DFT results

Ga2Si2O7 (P21/c), interstitial Ga, in the growth that favours it most / r2SCAN with HSE06 band edges (remark: further charges may be stable) / defect formation energy of the +1 charge state for E_F at the valence band edge 0.06 eV
Al₂CO (No. 122) / r2SCAN (remark: signs depend on the cell's orientation) / linear electrooptic coefficient r41 (electronic only) 0.20 pm/V / linear electrooptic coefficient r63 (electronic only) 0.20 pm/V
Ni₆RhGe (No. 12) / r2SCAN with spin–orbit coupling / MCA constant 0.49 MJ/m³ / MAE 0.039 meV per magnetic atom / μ₀H_a 2.5 T / dimensionless magnetic hardness (κ) 1.62 / theoretical maximum energy product 46 kJ/m³
Fr₃LiIrO₄ (No. 15) / r2SCAN / EFG tensor eigenvalue V_zz for Ir 51.0 ×10²¹ V/m² / η_Q(Ir) 0.14
Cs₂KRhOF₅ (No. 107) / HSE06 / highest O on-site moment magnitude within atom-centered spheres 0.50 Bohr magnetons / highest Rh on-site moment magnitude within atom-centered spheres 0.29 Bohr magnetons
La3MnAl3Ge2 (P-62m) / r2SCAN with spin–orbit coupling / orbital magnetic moment of lanthanum with spins along c -0.006 Bohr magnetons / orbital magnetic moment of manganese with spins along c -0.011 Bohr magnetons / orbital moment per Mn atom (M ∥ a) 0.004 Bohr magnetons
CaPtGe₂ (No. 71) / HSE06 with spin–orbit coupling / undoped Seebeck coefficient at 300 K in the density-of-states scattering model -6 μV K⁻¹ / undoped Seebeck coefficient at 600 K in the density-of-states scattering model -11 μV K⁻¹
HfIrAu (No. 107), 193Ir Mössbauer spectrum / r2SCAN / quadrupole splitting ΔE_Q of Ir -5.58 mm/s / EFG tensor eigenvalue V_zz for Ir -36.2 ×10²¹ V/m² / η_Q(Ir) 0.00
AcMg₂Pt (No. 63) / r2SCAN / EFG tensor eigenvalue V_zz for Pt 29.1 ×10²¹ V/m² / η_Q(Pt) 0.71
La₃IrIn₃Sn₂ (No. 189) / r2SCAN / η_Q(La) 0.99 / EFG tensor eigenvalue V_zz for Ir 7.00 ×10²¹ V/m² / η_Q(Ir) 0.00
amorphous Si2N2O, Co on Si's site, mean over sites / HSE06 (remark: this method missed its lab check in oxides; a learned potential made the glass; only 1 of 6 sites gave a value) / vertical defect level above E_v, charge state 0 to +1 -0.22 eV / E_CBM − ε_vert(0→+1) 4.84 eV
W(100)/BiOI monolayer / r2SCAN+rVV10 with HSE06 band edges (remark: the sheet didn't stay whole; this method failed a lab check: a barrier's change between two contacts, against spectra) / electron injection barrier -0.773 eV
V₂WAl (No. 123) / r2SCAN / convex hull distance ΔE_hull 59 meV/atom
Ba₃NF₃ (No. 11), point defect S_F, position 2e, fractional coordinates 0.65, 0.25, 0.61, with the crystal's decomposition phases as atomic reservoirs / r2SCAN with HSE06 band edges (remark: further charges may be stable) / formation energy for E_F in the middle of the band gap 1.15 eV
C2H10Ce2F10N2 (C2/c), holes / r2SCAN with spin–orbit coupling (remark: The holes are so heavy that they may hop rather than move in bands, which the calculation assumes) / peak relaxation-time-normalized power factor at 300 K 4.9 ×10¹⁰ W/(m K² s) / peak relaxation-time-normalized power factor at 600 K 5.6 ×10¹⁰ W/(m K² s) / peak relaxation-time-normalized power factor at 900 K 5.7 ×10¹⁰ W/(m K² s)
KLiHg2Cl6 (R-3) / r2SCAN+rVV10 / EFG tensor eigenvalue V_zz for Hg 4.76 ×10²¹ V/m² / η_Q(Hg) 0.00 / Hg NQCC (absolute value) 44.5 MHz / highest zero-field quadrupole resonance frequency of the Hg nuclei 22.3 MHz
Mg₃Pd₂Au₂ (No. 12) / r2SCAN / Au NQCC (absolute value) 169 MHz / highest zero-field quadrupole resonance frequency of the Au nuclei 87.7 MHz
Sr₇CaIr₂O₁₂ (No. 155) / r2SCAN / Ir NQCC (absolute value) 566 MHz / highest zero-field quadrupole resonance frequency of the Ir nuclei 295 MHz
Ti4CuAuN2 (P-6m2) / r2SCAN / Au NQCC (absolute value) 457 MHz / highest zero-field quadrupole resonance frequency of the Au nuclei 229 MHz
AuSeO4 (P-1), at 300 K / r2SCAN+rVV10 / median v_g of heat-carrying phonons along the direction of lowest κ 0.91 km/s / median relaxation time of heat-carrying phonons along the lowest-κ direction 8.1 ps
Y₄ZnPTe₂ (No. 10) / r2SCAN+rVV10 / EFG tensor eigenvalue V_zz for Zn -5.17 ×10²¹ V/m² / η_Q(Zn) 0.13 / Zn NQCC (absolute value) 15.2 MHz / highest zero-field quadrupole resonance frequency of the Zn nuclei 4.56 MHz / EFG tensor eigenvalue V_zz for P 0.48 ×10²¹ V/m² / η_Q(P) 0.30
Sc4FePd3 (P4/mmm) / r2SCAN with spin–orbit coupling / MCA constant -0.082 MJ/m³ / MAE -0.071 meV per magnetic atom
BaIr₂GaGe (No. 107) / r2SCAN / Ir NQCC (absolute value) 259 MHz / highest zero-field quadrupole resonance frequency of the Ir nuclei 130 MHz
R-3 Ba2BiSbO6(01-12) on Pm-3m SrTiO3(100) / r2SCAN+rVV10 / interface separation energy 1.48 J m-2 / interface dipole potential -0.58 eV